First-principles data

Formula, Symmetry, System, Functional, Substitution energy [eV]
Ga5AlP5As, P3m1, "Si_{P} center (site 1 of 5), 1 in every 15 substituted", DFT (r2SCAN), 1.90
Ba3LaTi4O12, P4/mmm, "Hf_{Ba} center (site 2 of 3), 1 in every 6 substituted", PET-OMAD-S (machine-learned potential), 1.89